{"compound": "La₄SrSe₅", "space_group": "C2/m", "method": "r2SCAN+rVV10", "stiffness matrix element C46 [GPa]": -21.9}
{"compound": "AlTmB₄", "space_group": "Pbam", "method": "DFT-r2SCAN", "stiffness matrix element C44 [GPa]": 107, "stiffness matrix element C55 [GPa]": 107, "stiffness matrix element C66 [GPa]": 232}
{"compound": "Zn₆Co₆Sc", "space_group": "Immm", "method": "DFT-r2SCAN", "stiffness matrix element C44 [GPa]": 27.2, "stiffness matrix element C55 [GPa]": 31.5, "stiffness matrix element C66 [GPa]": 70.0}
{"compound": "Bi₂Sr₆O₁₁", "space_group": "P1", "method": "DFT-r2SCAN", "stiffness matrix element C45 [GPa]": 1.7, "stiffness matrix element C46 [GPa]": -0.3, "stiffness matrix element C56 [GPa]": -0.3}
{"compound": "Au₂Pd₃Mn₃", "space_group": "Cmmm", "method": "DFT-r2SCAN", "stiffness matrix element C44 [GPa]": 78.2, "stiffness matrix element C55 [GPa]": 71.6, "stiffness matrix element C66 [GPa]": 83.2}
{"compound": "InCoY₂C", "space_group": "P4/mmm", "method": "DFT-r2SCAN", "stiffness matrix element C11 [GPa]": 184, "stiffness matrix element C12 [GPa]": 27.1, "stiffness matrix element C13 [GPa]": 52.5, "stiffness matrix element C33 [GPa]": 238, "stiffness matrix element C44 [GPa]": 60.0, "stiffness matrix element C66 [GPa]": 25.3}
{"compound": "K4W2OCl10", "space_group": "I4/mmm", "method": "r2SCAN+U+rVV10", "stiffness matrix element C11 [GPa]": 34.7, "stiffness matrix element C12 [GPa]": 8.5, "stiffness matrix element C13 [GPa]": 13.8, "stiffness matrix element C33 [GPa]": 39.7, "stiffness matrix element C44 [GPa]": 12.4, "stiffness matrix element C66 [GPa]": 6.7}
{"compound": "C₁₄H₁₈CoN₁₂O₈", "space_group": "P1̄", "method": "r2SCAN+rVV10", "stiffness matrix element C11 [GPa]": 24.7, "stiffness matrix element C12 [GPa]": 21.0, "stiffness matrix element C13 [GPa]": 17.3, "stiffness matrix element C22 [GPa]": 40.6, "stiffness matrix element C23 [GPa]": 11.2, "stiffness matrix element C33 [GPa]": 18.2}
{"compound": "Ba2SrBi2", "space_group": "Cmc21", "method": "r2SCAN+rVV10", "stiffness matrix element C11 [GPa]": 49.9, "stiffness matrix element C12 [GPa]": 20.7, "stiffness matrix element C13 [GPa]": 20.0, "stiffness matrix element C22 [GPa]": 40.5, "stiffness matrix element C23 [GPa]": 17.4, "stiffness matrix element C33 [GPa]": 15.9}
{"compound": "Au₂NiSb₆", "space_group": "P3̄1m", "method": "r2SCAN+rVV10", "stiffness matrix element C11 [GPa]": 134, "stiffness matrix element C12 [GPa]": 57.5, "stiffness matrix element C13 [GPa]": 65.1, "stiffness matrix element C33 [GPa]": 110, "stiffness matrix element C44 [GPa]": 46.1, "stiffness matrix element C15 [GPa]": -12.5}
{"compound": "Ga₃Ru₂Mg₃", "space_group": "P6̄2m", "method": "DFT-r2SCAN", "stiffness matrix element C11 [GPa]": 187, "stiffness matrix element C12 [GPa]": 80.6, "stiffness matrix element C13 [GPa]": 57.3, "stiffness matrix element C33 [GPa]": 187}
{"compound": "V₃CP", "space_group": "Cmcm", "method": "DFT-r2SCAN", "stiffness matrix element C11 [GPa]": 384, "stiffness matrix element C12 [GPa]": 158, "stiffness matrix element C13 [GPa]": 179, "stiffness matrix element C22 [GPa]": 302, "stiffness matrix element C23 [GPa]": 184, "stiffness matrix element C33 [GPa]": 450}
{"compound": "Cu₂CsBrCl₂", "space_group": "P2₁/m", "method": "r2SCAN+rVV10", "stiffness matrix element C11 [GPa]": 30.1, "stiffness matrix element C12 [GPa]": 17.0, "stiffness matrix element C13 [GPa]": 12.1, "stiffness matrix element C22 [GPa]": 33.8, "stiffness matrix element C23 [GPa]": 19.7, "stiffness matrix element C33 [GPa]": 30.0}
{"compound": "CeKP₄O₁₂", "space_group": "P2₁", "method": "r2SCAN+U", "stiffness matrix element C11 [GPa]": 81.6, "stiffness matrix element C12 [GPa]": 15.4, "stiffness matrix element C13 [GPa]": 35.3, "stiffness matrix element C22 [GPa]": 85.4, "stiffness matrix element C23 [GPa]": 27.9, "stiffness matrix element C33 [GPa]": 92.3}
{"compound": "C24H16Cl4Cu2FeN8", "space_group": "P-1", "method": "r2SCAN+rVV10", "stiffness matrix element C11 [GPa]": 27.5, "stiffness matrix element C12 [GPa]": 18.1, "stiffness matrix element C13 [GPa]": 12.7, "stiffness matrix element C22 [GPa]": 41.1, "stiffness matrix element C23 [GPa]": 13.5, "stiffness matrix element C33 [GPa]": 31.8}
{"compound": "NiBaGe", "space_group": "P2₁3", "method": "DFT-r2SCAN", "stiffness matrix element C11 [GPa]": 97.3, "stiffness matrix element C12 [GPa]": 45.9, "stiffness matrix element C44 [GPa]": 29.8}